Computed values

Calculations on the (110) surface of tetragonal intermetallic CrAu4 [I4/m, No. 87] (d_slab = 4.6 Å) with RPBE yield a DOS within ~0.2 eV of EF of 0.434 states/eV per atom, a spin polarization near the Fermi level of 36.87 % and a maximum site-projected spin moment of 4.058 Bohr magnetons. With r2SCAN meta-GGA, we obtain for the (100) surface of tetragonal intermetallic Be3Ni [I4/mmm, No. 139] (d_slab = 6.3 Å) a DOS within ~0.2 eV of EF of 0.393 states/eV per atom.